DFT results

Task: estimate the r²SCAN+rVV10 result for Cr6Se2S7 (Cc).
Answer: shear modulus 52 GPa and modulus of elasticity in tension 131 GPa

Q: What does r²SCAN give for K5AgS2 (I4/mcm)?
A: The shear modulus is 5 GPa and the modulus of elasticity in tension is 14 GPa.

Q: What does GGA-PBEsol give for Mn2GeC (P6_3/mmc)?
A: The shear modulus is 84 GPa and the modulus of elasticity in tension is 222 GPa.

Q: What does r²SCAN give for BaBe5P4 (I-4m2)?
A: The shear modulus is 64 GPa and the modulus of elasticity in tension is 152 GPa.

Task: estimate the r²SCAN result for α-Co2Si.
Answer: shear modulus 118 GPa and modulus of elasticity in tension 303 GPa
As measured, it has a Young's modulus of 150 GPa.

Task: estimate the r²SCAN+rVV10 result for CdBr3Cl2 (P-1).
Answer: shear modulus 7 GPa and modulus of elasticity in tension 17 GPa

Task: estimate the r²SCAN result for RuRe2O6 (P4_2/mnm).
Answer: shear modulus 119 GPa and modulus of elasticity in tension 316 GPa

Q: What does r²SCAN+U+rVV10 give for Cu2GaO4 (Imma)?
A: The shear modulus is 69 GPa and the modulus of elasticity in tension is 185 GPa.